{"compound": "Fe3Cr2Sn(PO4)6", "space_group": "P1", "method": "r2SCAN+U", "magnetic moment [μB per atom]": 0.16}
{"compound": "NbVMn intermetallic", "space_group": "Amm2, orthorhombic", "method": "r²SCAN", "magnetic moment [μB per atom]": 0.00}
{"compound": "CaInUCl6", "space_group": "P-31c", "method": "r2SCAN+U", "magnetic moment [μB per atom]": 0.33}
{"compound": "magnesium cobalt tin oxide Mg₃₀CoSnO₃₂", "space_group": "P4/mmm, tetragonal", "method": "r2SCAN+U", "magnetic moment [μB per atom]": 0.00}
{"compound": "sodium scandium titanium sulfide Na₂ScTiS₄", "space_group": "P2/m, monoclinic", "method": "r²SCAN", "magnetic moment [μB per atom]": 0.00}
{"compound": "cesium silver ruthenium chloride Cs₂AgRuCl₆", "space_group": "Fm-3m, cubic", "method": "r2SCAN+rVV10", "magnetic moment [μB per atom]": 0.00}
{"compound": "Ba2BiRuO6", "space_group": "P63/mmc", "method": "r²SCAN", "magnetic moment [μB per atom]": 0.00}
{"compound": "Ni₆CuSn intermetallic", "space_group": "P-6m2, hexagonal", "method": "r²SCAN", "magnetic moment [μB per atom]": 0.32}
{"compound": "VIr₃In₂ intermetallic", "space_group": "P4/mmm, tetragonal", "method": "r²SCAN", "magnetic moment [μB per atom]": 0.00}
{"compound": "VFeNi₁₄ intermetallic", "space_group": "P4/mmm, tetragonal", "method": "r²SCAN", "magnetic moment [μB per atom]": 0.68}
{"compound": "bismuth aluminum rhodium oxide BiAlRhO₆", "space_group": "P-31c, trigonal", "method": "r²SCAN", "magnetic moment [μB per atom]": 0.11}
{"compound": "KLaMnWO₆", "space_group": "P2₁, monoclinic", "method": "r2SCAN+U", "magnetic moment [μB per atom]": 0.00}
{"compound": "Sc₂Zn₃Ga intermetallic", "space_group": "Pmm2, orthorhombic", "method": "r²SCAN", "magnetic moment [μB per atom]": 0.09}
{"compound": "La₃Y₇ intermetallic", "space_group": "C2/m, monoclinic", "method": "r²SCAN", "magnetic moment [μB per atom]": 0.00}
{"compound": "NiCo3Se4", "space_group": "P-43m", "method": "r²SCAN", "magnetic moment [μB per atom]": 0.00}
{"compound": "ordered Mn₃Ge₀.₅Si₀.₅", "space_group": "P4/mmm, tetragonal", "method": "r²SCAN", "magnetic moment [μB per atom]": 0.03}